First-principles data

LiTl2TiCl6, (10-10) thin film, about 12 Å thick (on the ordered crystal's own axes), with F for the outermost Cl by hybrid DFT (HSE06) → computed band gap 2.88 eV
CaCoGa4 in Pmma by hybrid DFT (HSE06) → computed band gap 0.00 eV
NbW2Mo in F-43m, (110) surface plane, 6.7 Å film by hybrid DFT (HSE06) → computed band gap 0.00 eV
ordered HfS0.5Te1.5 in C2/m, two-dimensional (2D) nanosheet, 3 layers by HSE12 (remark: doubtful) → computed band gap 0.32 eV
Cu2CdSiSSe3 in Cm by hybrid DFT (HSE06) → computed band gap 1.71 eV
Li2PbF6 in P-31m by hybrid DFT (HSE06) → computed band gap 5.28 eV
Sc3RhNi2Sn3 in P-62m by hybrid DFT (HSE06) → computed band gap 0.00 eV
Ti3Cu2Al4 in C2/m, (001) surface plane, 13.5 Å film by HISS → computed band gap 0.00 eV